DFT results

| Crystal | Space group | Theory | Average surface energy of the equilibrium crystal shape from slabs relaxed with a machine-learned potential rather than DFT [J m-2] | Percentage area of the dominant form in the equilibrium habit, from slabs optimised with a machine-learned interatomic potential and not DFT [%] | Equilibrium crystal shape (ECS) flatness (slabs relaxed by ML potential, not DFT) | Wulff shape elongation (MLIP-relaxed slabs, no DFT relaxation) | Sphericity of the equilibrium crystal shape from slabs relaxed with a machine-learning potential rather than DFT |
|---|---|---|---|---|---|---|---|
| hexagonal Zr3O | P6_322 | a learned potential, on slabs that it relaxed and DFT didn't | 2.09 | 55.8 | 1 | 1.05 | 0.96 |